Calculated properties

When ScSbTe (Pnma) is calculated with DFT-PBEsol, the formation energy is -0.9 eV per atom.

When UCo (I213) is calculated with DFT (LDA) (remark: doubtful: it includes the strain energy of another functional's geometry), the formation energy is -0.3 eV per atom.

When BaPb2F5I (P4/nmm) is calculated with HISS, the computed band-gap energy is 4.4 eV.

We ran DFT-r2SCAN on silicon-site germanium (Ge_Si) (site 1 of 2) in Hf2NiSi3 (Fmmm) (on 1 of 18 sublattice sites) and found that its DOS within ~0.4 eV of E_F is 0.242 states/eV per atom.

When Ge substituting for Sn in antiperovskite Ca3SnO (Pm-3m) (1 in 8) is calculated with DFT (LDA) (remark: doubtful: it includes the strain energy of another functional's geometry), the substitution energy is 0.3 eV.

When a neutral interstitial oxygen atom (O_i) in sudovikovite (platinum(IV) selenide) (27 atoms per supercell) is calculated with vdW-DF-C09, the DOS within ~0.4 eV of E_F is 0.215 states/eV per atom.

We ran MACE-MPA-0 (machine-learned potential) on a neutral titanium antisite on the tantalum site (Ti_Ta) in TiTaCo2Al4 (P4mm) (32-atom supercell, referenced to the pure elements) and found that its E_f is -0.4 eV.

When a (100)-oriented surface of SrMg2SnSi (I4mm) (thickness t = 4.6 Å) is calculated with v2-sregTM, the WF is 3.2 eV.

When a (11-20)-oriented surface of Mg2BiN (R-3m) (thickness t = 4.9 Å) is calculated with DFT-HSE06 (remark: doubtful: it includes the strain energy of another functional's geometry), the surface energy is 1.2 J/m^2.

We ran DFT-HSE06 on CaAu10Ag2 (P-1) (remark: doubtful) and found that its DOS within ~0.4 eV of E_F is 0.205 states/eV per atom.

When a neutral gallium antisite on the phosphorus site (Ga_P) (site 2 of 4) in Ga3AlN2P2 (P1) (32 atoms per supercell) is calculated with rev-vdW-DF2, the computed energy of the lowest unoccupied state relative to the highest occupied state is 0.000 eV.

When selenium-site antimony (Sb_Se) (site 2 of 3) in a sheet of CuNb2Se6 (on 1 of 18 sublattice sites) is calculated with BLYP (remark: doubtful: it includes the strain energy of another functional's geometry), the substitution energy is 1.4 eV.

We ran r²SCAN+D3(BJ)-ATM on Sr substituting for La (7-fold site) in La2SiO5 (P21/c) (1 in 8) and found that its total magnetization of the cell is 1 μ_B and its largest atomic spin magnetic moment is 0.712 μ_B.

We ran DFT (LDA) on a 2D slab of SbSeCl (P63mc) (thickness 1 layer) (remark: doubtful) and found that its valence band maximum below the vacuum level is 6.6 eV.

When aluminum-site germanium (Ge_Al) (11-fold site) in ε-Fe5Al8 (on 1 of 16 sublattice sites) is calculated with DFT-PBEsol, the substitution energy is 0.6 eV.

We ran r²SCAN0 on a neutral missing zirconium atom (v_Zr) in Mg2ZrTiN4 (P2/m) (48 atoms per supercell) and found that its computed energy of the lowest unoccupied state relative to the highest occupied state is 0.000 eV, its total magnetization of the cell is 2 μ_B and its largest atomic spin magnetic moment is 0.550 μ_B.

When a (010)-oriented surface of La3FeC3 (Cmcm) (thickness t = 10.6 Å) is calculated with HSE03 (remark: doubtful), the WF is 2.3 eV.

When a neutral missing tellurium atom (v_Te) in ZnAl2Se3Te (P1) (35 atoms per supercell) is calculated with DFT-HSE06, the mean radial displacement of the defect's first coordination shell (positive outward) is -0.151 Å and the max. displacement of host atoms is 0.683 Å.

When the (010) surface of Y6Au5Sn (Cmmm) (22.8 Å film) is calculated with DFT-PBEsol, the WF is 3.4 eV.

We ran SevenNet-0 (machine-learned potential) on aluminum-site gallium (Ga_Al) (site 1 of 3) in MgLa2Zn3Al4 (C222) (on 1 of 12 sublattice sites) and found that its substitution energy is 0.0 eV.

When Ta3Mo2 (R-3m) is calculated with DFT-r2SCAN, the DOS within ~0.4 eV of E_F is 0.733 states/eV per atom.

We ran DFT-r2SCAN on Mg4YPt5 (P4/mmm) and found that its DOS within ~0.4 eV of E_F is 0.293 states/eV per atom.

When a 2D slab of TaMoS2Te2 (Pm) (2-layer) is calculated with DFT-HSE06, the computed band-gap energy is 0.0 eV.

We ran DFT-HSE06 on a neutral missing oxygen atom (v_O) (site 2 of 2) in Mg2YBiO6 (R3) (40-atom supercell, referenced to the pure elements) (remark: doubtful: it includes the strain energy of another functional's geometry) and found that its E_f is 3.1 eV.